compound; system; method; remark; result
bilayer of α-In2Se3-type In2S3 (fourfold side down) in AbBcA CbBaC stacking; stacking listed bottom to top, anions in uppercase; rev-vdW-DF2; "not checked against measurements; rough, as the gap is nearly or fully closed; a layer's own planes slip at some shifts, so it may keep its form only by symmetry"; "electrostatic potential difference (vacuum above minus vacuum below) -2566.2 mV; in-plane rigid-layer mode frequency 15.5 1/cm; interlayer breathing mode frequency in the rigid-layer approximation 26.2 1/cm"
a stack of α-In2Se3-type Ga2Se3 (fourfold side down), α-In2Se3-type Ga2Se3 (fourfold side up) and α-In2Se3-type Ga2Se3 (fourfold side down) (bottom to top) in AbBcA BcAaB AbBcA stacking; sites lettered from the bottom, anions in capitals; HSE06-D3(BJ) on r2SCAN+rVV10 geometries; not checked against measurements; "electrostatic potential difference (vacuum above minus vacuum below) -1329.6 mV; P_2D (out of plane, positive upward) -11.773 pC/m"